Computed values

Crystal; System; Method; Remark; Result
O vacancy in amorphous Al2O3 stack with W(110) electrodes; at interface 2, 1.3 Å away from the last atomic plane of the electrode, bonded to 1×Al and 3×W, 8.8×10¹³ cm⁻²; HSE06; "one site in one model; not checked against measurements"; "formation energy at the electrode's Fermi level (against O2 molecules) 4.23 eV; scavenging energy to move this site's O into the electrode (negative if favourable) (between the electrode's inner atoms) 4.94 eV; energy to move this site's O to the nearer interface (negative if favourable) 0.16 eV"
surface reaction MoCl4(ads) + Zn(ads) → MoCl3(ads) + ZnCl(ads) on Mo(110) bearing 14.3 preadsorbed Zn per nm²; supercell area of 1.12 nm²; rev-vdW-DF2; -; "Mo-Cl distance in the transition state (breaking bond) 3.45 Å; Cl-Zn distance in the transition state (forming bond) 2.49 Å; magnitude of the transition state's imaginary frequency (rigid slab) 57 cm-1; net Bader charge on the adsorbate in the transition state -1.11 e; zero-point correction to the forward barrier -0.02 eV"
adsorbate-free Co (0001) facet; "surface Co atom (bonded to 9 Co, and to Mo of the adsorbate; 0.1 Å below the adsorbate-free surface's top heavy atom) beside intact adsorbed MoO2Cl2, adsorbate coverage of 1.19 per nm²"; RPBE ΔSCF on r²SCAN+rVV10 geometries; "its lab check passed, but had no case like this; partly dissociated, with a bond stretched by over 18%; at best metastable, as a reacted form is lower; about the mean of a spin-split line"; core-level Co 2p3/2 binding-energy shift (relative to the substrate's own line) -0.01 eV
Ta(NH3)I4* decomposition to TaI4* and NH3* over the N-terminated (10-11) facet of epsilon-TaN; -; RPBE//rev-vdW-DF2; this method puts whole depositions too far uphill; reaction energy (each species adsorbed separately) -0.54 eV
the reaction PO* → O* + P* on Al-terminated θ-CuAl2(001); -; RPBE//rev-vdW-DF2; the surface itself rearranges; activation barrier from the adsorbed reactant 0.49 eV
a-InGaZnO (In:Ga:Zn = 4:1:1); "O atom (bonded to 4 In; 2.91 Å from the defect) at interstitial H (charge -1; as a hydroxyl; nearest metals Zn at 2.2 Å, In at 2.4 Å, In at 2.6 Å, Ga at 2.7 Å and Zn at 3.2 Å)"; LAK on r²SCAN geometries; "such values missed their lab check; a learned potential made the glass; the structure isn't a minimum in HSE06; metals trap two of the electrons, and in HSE06 such forms are almost never as stable as charge +1; includes a lasting rearrangement of the glass"; quadrupole coupling C_Q of ¹⁷O -2.01 MHz
Al2O3 on As-terminated In0.5Ga0.5As(001); mean line of the regular As atoms inside the In0.5Ga0.5As in a stack; HSE06 ΔSCF; "one small model of the interface; the alloy is an ordered stand-in"; difference of the As 3d binding energy from that of gaseous AsH3 (the solid's counted from the valence band maximum of In0.5Ga0.5As, and the gas's from the vacuum level) -8.48 eV
monoclinic HfO2; oxygen–oxygen complex (O_i–O_i), charge +1, spin 1/2, about C1 symmetry, nucleus: O with 3 Hf at 2.05 to 2.11 Å and 1 O at 2.25 Å, 2.25 Å from the atom with the most spin; HSE06; -; "principal ¹⁷O hyperfine value (smallest in size) -5.87 MHz; principal ¹⁷O hyperfine value (middle in size) -6.25 MHz; principal ¹⁷O hyperfine value (largest in size) -64.1 MHz; core-polarization part of the isotropic ¹⁷O hyperfine coupling 16.3 MHz"
*SiCH3 → *CH3 + *Si over W(110); -; harmonic transition-state theory on RPBE//rev-vdW-DF2; -; "log10 of the forward rate constant in s⁻¹ (200 °C) -2.4; log10 of the forward rate constant in s⁻¹ (300 °C) 0.1; log10 of the forward rate constant in s⁻¹ (400 °C) 1.9; log10 of the backward rate constant in s⁻¹ (300 °C, per site at unit coverages) 3.9"
gaseous SbCl2I; name: dichloroiodoantimony; ωB97X-D3(BJ); -; zero-point energy 0.083 eV
otherwise clean GaN(10-10); "reaction SiH3* + H* → SiH2* + H2(g) (elimination from an adsorbed fragment; the group's H leaves with the other site's H) at two bonded surface atoms (Ga-H and N-SiH3), 1.32 nm² cell"; HSE06-D3(BJ)//r²SCAN+rVV10; not checked against measurements; "reaction energy (to the separated products) 2.36 eV; reaction energy (to the adsorbed products, before desorption) 2.07 eV; desorption energy of the gaseous product 0.28 eV"
low-density non-crystalline SiO2; one CO2 molecule, static geometry at the minimum-energy site of one simulation cell, centre 3.18 Å from the closest atom of the guest-free glass, closest contact O···O = 2.97 Å; r²SCAN+rVV10; the glass is a bond-switching model; "Bader charge of the molecule -0.02 e; longest bond length in the molecule 1.169 Å; largest displacement of an atom of the glass 0.05 Å; strain energy of the glass 0.01 eV"